Task: estimate the DFT (r2SCAN) result for ScZr5 (space group P-62m, No. 189).
Answer: number of 3d electrons per scandium atom in filled states 1.8, centroid of the occupied Sc 3d PDOS (EF = 0) -1.20 eV, number of 4d electrons per zirconium atom in filled states 3.1 and centroid of the occupied Zr 4d PDOS (EF = 0) -1.36 eV

Task: estimate the DFT (r2SCAN) result for Y3Ru2Ga4 (space group C2/m).
Answer: number of 4d electrons per yttrium atom in filled states 1.9, centroid of the occupied Y 4d PDOS (EF = 0) -2.19 eV, number of 4d electrons per ruthenium atom in filled states 7.5, centroid of the occupied Ru 4d PDOS (EF = 0) -2.00 eV, number of 4s electrons per gallium atom in filled states 1.1 and centroid of the occupied Ga 4s PDOS (EF = 0) -6.62 eV

Q: What does DFT (r2SCAN) give for Au4Zn5Al (space group C2/m)?
A: The number of 5d electrons per gold atom in filled states is 9.7, the centroid of the occupied Au 5d PDOS (EF = 0) is -5.51 eV, the number of 3d electrons per zinc atom in filled states is 10, the centroid of the occupied Zn 3d PDOS (EF = 0) is -8.08 eV, the number of 3p electrons per aluminum atom in filled states is 3.0 and the centroid of the occupied Al 3p PDOS (EF = 0) is -4.56 eV.

Q: What does DFT (r2SCAN) give for Zr4NiPt (space group I422, No. 97)?
A: The number of 4d electrons per zirconium atom in filled states is 3.1, the centroid of the occupied Zr 4d PDOS (EF = 0) is -1.55 eV, the number of 3d electrons per nickel atom in filled states is 8.8, the centroid of the occupied Ni 3d PDOS (EF = 0) is -2.14 eV, the number of 5d electrons per platinum atom in filled states is 8.8 and the centroid of the occupied Pt 5d PDOS (EF = 0) is -4.44 eV.